Simulation summary

Task: estimate the PBE0 result for C₂F₃KO₃ (space group #8).
Answer: magnetic moment 0.00 μB per atom